Computed values

crystal & symmetry & system & experiment & functional & remark & result \\
\hline
In2MnO5 & Cmc21 & - & - & PBE+U & - & maximum spin magnetic moment on a single atom 3.240 μB \\
Sr2MnO4 & I4/mmm & at 6 GPa & Sr2MnO4 (K2NiF4 type, I4/mmm) at ambient pressure: ordered moment = 2.42 μB (for Mn, along c, neutron diffraction) & PBE & - & maximum spin magnetic moment on a single atom 2.600 μB \\
CdCoBr$_4$ & - & two-dimensional crystal & - & PBEsol & - & maximum spin magnetic moment on a single atom 2.401 μB \\
Ba$_3$Fe$_2$WO$_9$ & P6$_3$mc & - & - & r2SCAN & - & maximum spin magnetic moment on a single atom 4.000 μB \\
PtNi$_3$ & R$\bar{3}$m & spins alternating (11-20) planes & - & PBEsol & - & maximum spin magnetic moment on a single atom 0.147 μB; total energy minus that of the run with ferromagnetic starting moments 49.69 meV per Ni atom \\
Mn$_2$ZnS$_3$ & Immm & +3% uniaxial strain along [001] & - & HSEsol & not the ground state & maximum spin magnetic moment on a single atom 4.359 μB \\
Cu2FeSiTe4 & Fmm2 & - & - & PBEsol & - & maximum spin magnetic moment on a single atom 2.767 μB \\
Ti$_3$VO$_8$ & P$\bar{4}$m2 & - & - & r2SCAN & - & maximum spin magnetic moment on a single atom 1.050 μB \\